With HSE, we obtain for CdAlCrS4 (Imma) (remark: doubtful: it includes the strain energy of another functional's geometry) a CdCr₂S₄–CdAl₂S₄ mixing energy (Fd3̄m endmembers as reference) of -3.024 meV per atom.